Computed values

According to rev-vdW-DF2, H2O adsorbed on Ru(0001) precovered with 2.9 tmm per nm² (1.02 nm² cell, tmm: trimethylenemethane) has a net Bader charge of the adsorbate of 0.00 e, a change in surface work function after adsorption of -0.37 eV and an ω_max of the adsorbate (harmonic) of 3764 cm-1.